Calculated properties

Within PBEsol, C15 TaV₂ ((001) biaxial strain, ε = -3%) is found to have a density of 11.01 g/cm³, a mean distance to the nearest neighbour of 2.562 Å, a shortest distance from Ta to its first shell of neighbours of 2.852 Å, a longest distance from Ta to its first shell of neighbours of 3.029 Å and a strain normal to the (001) plane of 3.634 %.